crystal & case & functional & remark & O 1s BE shift vs. mean O BE of the defect-free film [eV] \\
\hline
amorphous In-Ga-Zn oxide (In:Ga:Zn = 10:1:1) & O atom (neighbours Ga at 1.85 Å (which has 4 O), Zn at 2.09 Å (5 O), In at 2.10 Å (4 O); 3.0 Å from the defect) at an O vacancy holding one H (charge +1; as H on metal; the missing O was bonded to 3 In and 1 Ga; nearest metals Ga at 1.9 Å, In at 2.3 Å, In at 2.5 Å, In at 2.8 Å and In at 3.5 Å) & HSE06 ΔSCF on r2SCAN geometries & not checked against measurements; a learned potential made the glass; without the cell's charged background, about 0.2 eV higher per unit of positive charge & 0.62 \\